Calculated properties

a regular Si atom (as a self-trapping site) near the interface of SiO2 on the polar faces of 4H-SiC (model 3), 2.6 Å into the amorphous SiO2 from interface 1, the Si face, (0001), of 4H-SiC against SiO2, at a site bonded to 4 O by TASK (remark: one site in one model; one charge is only metastable; the same calculation in HSE06 missed its lab check) => Fermi level above the 4H-SiC VBM at which charge states 0 and -1 have equal formation energy 4.67 eV